Simulation summary

DFT (PBEsol) gives Sc$_6$PtTe$_2$ (space group P$\bar{6}$2m) a C33 of 120.0 GPa, a C44 of 56.61 GPa, a Poisson's ratio (Voigt–Reuss–Hill average) of 0.332, an isotropic aggregate V$_P$ of 4.492 km s⁻¹, an isotropic aggregate V$_S$ of 2.252 km s⁻¹ and an elastic Debye temperature θ$_D$ of 270.6 K.
DFT (PBEsol) predicts that Y$_4$InS$_3$ (space group I4/mmm) has a C33 of 211.6 GPa, a C44 of 30.71 GPa, a Poisson's ratio (Voigt–Reuss–Hill average) of 0.257, an isotropic aggregate V$_P$ of 5.288 km s⁻¹, an isotropic aggregate V$_S$ of 3.024 km s⁻¹ and an elastic Debye temperature θ$_D$ of 354.4 K.
DFT (r2SCAN) predicts that Co$_2$AlGa$_2$ (space group P$\bar{3}$m1) (lattice fixed to that of Co$_2$AlSi$_2$) has a C33 of 573.0 GPa, a C44 of 75.30 GPa, a Poisson's ratio (Voigt–Reuss–Hill average) of 0.314, an isotropic aggregate V$_P$ of 6.889 km s⁻¹, an isotropic aggregate V$_S$ of 3.586 km s⁻¹ and an elastic Debye temperature θ$_D$ of 521.3 K.
DFT (r2SCAN) predicts that Rh$_5$Pt (space group P$\bar{6}$2m) has a C33 of 413.5 GPa, a C44 of 67.54 GPa, a Poisson's ratio (Voigt–Reuss–Hill average) of 0.343, an isotropic aggregate V$_P$ of 5.404 km s⁻¹, an isotropic aggregate V$_S$ of 2.643 km s⁻¹ and an elastic Debye temperature θ$_D$ of 366.5 K.
DFT (r2SCAN) gives TiAg$_2$Al$_5$ (space group I4/mmm) a C33 of 138.7 GPa, a C44 of 67.29 GPa, a Poisson's ratio (Voigt–Reuss–Hill average) of 0.251, an isotropic aggregate V$_P$ of 6.110 km s⁻¹, an isotropic aggregate V$_S$ of 3.522 km s⁻¹ and an elastic Debye temperature θ$_D$ of 462.1 K.
DFT (r2SCAN) predicts that RhRu$_6$Pt (space group P$\bar{6}$m2) has a C33 of 638.6 GPa, a C44 of 130.6 GPa, a Poisson's ratio (Voigt–Reuss–Hill average) of 0.282, an isotropic aggregate V$_P$ of 6.323 km s⁻¹, an isotropic aggregate V$_S$ of 3.482 km s⁻¹ and an elastic Debye temperature θ$_D$ of 482.7 K.
DFT (PBEsol) gives Na$_2$Nb$_2$Se$_3$O (space group P3m1) a C33 of 143.2 GPa, a C44 of 5.35 GPa and a Poisson's ratio (Voigt–Reuss–Hill average) of 0.351.
DFT (PBEsol) gives Ba$_2$NiLi$_3$Si$_2$ (space group P3m1) a C33 of 69.02 GPa, a C44 of 5.61 GPa and a Poisson's ratio (Voigt–Reuss–Hill average) of 0.320.
hybrid DFT (HSE06) gives BaPbCl$_4$ (space group P4/mmm) a C33 of 62.60 GPa, a C44 of 7.07 GPa, a Poisson's ratio (Voigt–Reuss–Hill average) of 0.351, an isotropic aggregate V$_P$ of 3.391 km s⁻¹, an isotropic aggregate V$_S$ of 1.623 km s⁻¹ and an elastic Debye temperature θ$_D$ of 173.3 K.
DFT (PBEsol) gives Al$_6$NP$_4$As (space group P3m1) a C33 of 189.2 GPa, a C44 of 38.23 GPa, a Poisson's ratio (Voigt–Reuss–Hill average) of 0.320, a Vickers hardness (empirical model) of 5.596 GPa, an isotropic aggregate V$_P$ of 7.172 km s⁻¹ and an isotropic aggregate V$_S$ of 3.693 km s⁻¹.
hybrid DFT (HSE06) gives Ta4SnC2As (space group P-6m2) a C33 of 345.6 GPa, a C44 of 142.4 GPa, a Poisson's ratio (Voigt–Reuss–Hill average) of 0.272, an isotropic aggregate V$_P$ of 5.262 km s⁻¹, an isotropic aggregate V$_S$ of 2.947 km s⁻¹ and an elastic Debye temperature θ$_D$ of 397.3 K.
hybrid DFT (HSE06) gives Zr$_2$V$_2$C$_3$N (space group R$\bar{3}$m) a C33 of 523.6 GPa, a C44 of 207.3 GPa, a Poisson's ratio (Voigt–Reuss–Hill average) of 0.223, an isotropic aggregate V$_P$ of 9.043 km s⁻¹, an isotropic aggregate V$_S$ of 5.402 km s⁻¹ and an elastic Debye temperature θ$_D$ of 812.1 K.
HISS predicts that Mn$_2$N (space group P6$_3$/mmc) has a C33 of 760.4 GPa, a C44 of 186.8 GPa, a Poisson's ratio (Voigt–Reuss–Hill average) of 0.199, an isotropic aggregate V$_P$ of 8.377 km s⁻¹, an isotropic aggregate V$_S$ of 5.138 km s⁻¹ and an elastic Debye temperature θ$_D$ of 824.4 K.
DFT (r2SCAN) gives CuAlBr4 (space group I-4) (on the lattice of CuGaBr4) a C33 of 22.62 GPa, a C44 of 11.96 GPa, a Poisson's ratio (Voigt–Reuss–Hill average) of 0.210, an isotropic aggregate V$_P$ of 2.272 km s⁻¹, an isotropic aggregate V$_S$ of 1.377 km s⁻¹ and an elastic Debye temperature θ$_D$ of 146.2 K.
DFT (r2SCAN) gives LaCoGe (space group I4$_1$md) a C33 of 141.7 GPa, a C44 of 24.98 GPa, a Poisson's ratio (Voigt–Reuss–Hill average) of 0.357, an isotropic aggregate V$_P$ of 4.388 km s⁻¹, an isotropic aggregate V$_S$ of 2.071 km s⁻¹ and an elastic Debye temperature θ$_D$ of 252.0 K.
rev-vdW-DF2 predicts that KPb$_2$F$_5$ (space group I4/mmm) has a C33 of 29.66 GPa, a C44 of 10.94 GPa, a Poisson's ratio (Voigt–Reuss–Hill average) of 0.248, an isotropic aggregate V$_P$ of 2.847 km s⁻¹, an isotropic aggregate V$_S$ of 1.648 km s⁻¹ and an elastic Debye temperature θ$_D$ of 207.8 K.